Computed values

crystal, space group, system, observed, theory, remark, result
PbSi2Ge2C5, R3m, -, -, GFN1-xTB (tight binding), -, hole mass (harmonic mean over directions) 1.044 m_e; energy of mixing from PbSi4C5 and PbGe4C5 in the R3m structure -39.61 meV/atom
Al₂Mg, I4/mmm, "neutral Al-on-Mg antisite defect, 27-atom cell", -, r2SCAN, -, density of states within about 0.4 eV of the Fermi level 0.379 states/eV per atom
ordered ZnS₀.₅Se₀.₅, R3m, "neutral Zn-site vacancy (next to 1 S and 3 Se), 28-atom cell, from the pure elements", -, PBE+D3(BJ), doubtful: it includes the strain energy of another functional's geometry, formation energy 2.85 eV
NiSiV, F4̄3m, "(110) surface, 5.7 Å film", -, PBEsol, -, surface energy 2.22 J/m²
ordered Sc₀.₂₅Al₀.₇₅N, P3m1, "(112̄0) surface, 8.0 Å film", -, HSE06, -, calculated band gap 3.57 eV
KNa4Cl5, C2/m, "Li substituting for Na (site 1 of 2), 1 in 12", -, PBE, doubtful: it relaxed to a cell whose proportions differ from the given one's by over 8%, substitution energy 0.18 eV
C54 Si₂Ti, Fddd, "(100) surface, 4.8 Å film", -, PET-OMAD-S (machine-learned potential), -, surface energy 2.21 J/m²
InLiO, Cmmm, under -0.8% of biaxial strain in the (110) plane (on the ordered crystal's own axes), -, LDA, -, density of states within about 0.4 eV of the Fermi level 0.152 states/eV per atom
CuMnAs, P4/nmm, "(100) surface, 3.5 Å film", -, PBE, not the ground state, density of states within about 0.2 eV of the Fermi level 0.683 states/eV per atom; spin polarisation near the Fermi level -11.62 %; largest spin moment on one atom 3.028 μB
AlN₄TiY₂, P4̄2m, -, -, PET-MAD-S 1.6 (machine-learned potential), -, volume 14.4 Å³ per atom
AsGa₃PSb, P3m1, "(112̄0) surface, 6.2 Å film", -, LDA, doubtful: it includes the strain energy of another functional's geometry, surface energy 0.76 J/m²
ordered Hf₀.₅Ti₀.₅N, Pmmn, "vanadium incorporated on the Ti sublattice, 1 in 8", -, r2SCAN, -, lattice constant a 3.043 Å; lattice constant b 5.290 Å; lattice constant c 5.232 Å; mean distance from the doped site to its 6 nearest neighbours 2.152 Å; change in volume per atom -0.570 %
In3GaSe4, Cm, "sheet, 1 layer", -, PBE+D3(BJ), -, calculated band gap 1.59 eV
Al₂La₃O₉Ti, P3̄m1, -, -, PBE, -, density 6.360 g/cm³; mean distance to the nearest neighbour 2.070 Å; lattice constant a 5.462 Å; lattice constant c 6.695 Å; mean distance from Al to its 6 nearest neighbours 1.903 Å; mean distance from Ti to its 6 nearest neighbours 1.990 Å
AgCo, -, "slab cut parallel to the (112̄0) plane, about 8 Å thick, with Cu for the outermost Ag", -, RPBE, -, magnetic moment 0.85 μB per atom
pyrite-type Se₂Zn, -, -, -, PBEsol, -, calculated smallest direct gap 0.815 eV
InGaS2, P3m1, "sheet, 1 layer", -, r2SCAN, -, calculated smallest direct gap 2.562 eV
Ge₂LaTi, Cmcm, "(001) surface, 8.3 Å film", -, PBEsol, -, mean distance to the nearest neighbour 2.692 Å; distance between the film's outermost nuclei 6.564 Å; shortest distance between two atoms 2.491 Å
TiCoNiSi6, P3m1, -, -, LDA, -, formation energy -0.43 eV per atom
Ba₃KRbSr₃, Pm, -, -, r2SCAN, -, density 2.503 g/cm³; mean distance to the nearest neighbour 4.420 Å; lattice constant a 9.062 Å; lattice constant b 7.442 Å; lattice constant c 9.072 Å; β of the conventional cell 119.9 °
HfS₂Se₂Ti, Pm, "two-dimensional structure, 2 layers", -, PBE+D3(BJ), -, cleavage energy 0.48 J/m²
Co₇Cu₃, Amm2, "Ni incorporated on the Co sublattice (site 6 of 7), 14.3% Ni", -, PBEsol, -, density of states within about 0.4 eV of the Fermi level 0.933 states/eV per atom; spin polarisation near the Fermi level -56.48 %; net spin moment of the cell 9.911 μB; largest spin moment on one atom 1.652 μB
ordered Sr₀.₅Ca₀.₅H₂, Pmn2₁, "(100) surface, 5.6 Å film", -, PBE0@PBE, -, calculated band gap 4.89 eV
Sb₂Se₃, Pnma, "two-dimensional structure, 4 layers", -, PBE+D3(BJ), doubtful, electron effective mass 0.25 electron masses
Rh, Fm-3m, "(311) surface, 17.1 Å film", "Rh (fcc, Fm-3m): work function = 4.8 eV (photoelectric)", PBE, -, work function 4.83 eV
TaWS2Se2, P3m1, "neutral Ta vacancy, 24-atom cell, from the pure elements", -, SevenNet-l3i5 (machine-learned potential), doubtful: it includes the strain energy of another functional's geometry, formation energy 4.34 eV
Mg3CdZn4Se8, P3m1, -, -, revPBE+D3(BJ), -, hole mass (harmonic mean over directions) 0.338 m_e
matlockite-type BaClF, P4/nmm, "(100) surface, 8.9 Å film", -, HSE06@PBE, -, calculated band gap 6.36 eV
pyrite-type AlHO₂, -, "(001) surface, 9.5 Å film", "AlHO2 (boehmite, Cmcm): mean surface energy = 0.5 J/m² (surface enthalpy)", PBEsol, -, surface energy 0.94 J/m²
CaMgSi, Pnma, "neutral Si-site vacancy, 24-atom cell, from the pure elements", -, SevenNet-l3i5 (machine-learned potential), -, formation energy 1.58 eV
CN₂TaW₂, Cm, -, -, PBEsol, doubtful: it includes the strain energy of another functional's geometry, formation energy -0.67 eV per atom
C₂SiTa, P6₃mc, "neutral Ta-on-Si antisite defect, 32-atom cell, from the pure elements", -, PBEsol, -, formation energy 0.41 eV